Computed values

* BN [F-43m], Be on B's site next to a vacancy of N, charge -1, spin 1/2, about Cs symmetry, nucleus: N with 3 B at 1.52 to 1.53 Å and 1 Be at 1.70 Å, 4.06 Å from the atom with the most spin: r²SCAN on HSE06 geometries e²Qq/h (¹⁴N) -1.89 MHz, Voronoi atomic spin population ρ 0.010 electrons
* beta-trisilicon tetranitride, (Si_N–Hf_Si) defect complex, charge 0, spin 1/2, on the N site with 3 Si at a mean 1.74 Å, about C1 symmetry, nucleus: N with 4 Si at 1.80 to 2.03 Å, 2.03 Å from the atom with the most spin: r²SCAN on HSE06 geometries e²Qq/h (¹⁴N) -1.23 MHz, Voronoi atomic spin population ρ 0.040 electrons